When Fe3PtPdNi (Amm2) (-1.6% uniaxial strain along [100]) is calculated with PBE, the a-axis length is 2.631 angstrom, the lattice parameter b is 7.444 angstrom, the c-axis lattice parameter is 15.95 angstrom, the density is 11.22 g/cm^3, the mean NN distance is 2.576 angstrom and the min. Fe–1NN distance is 2.528 angstrom.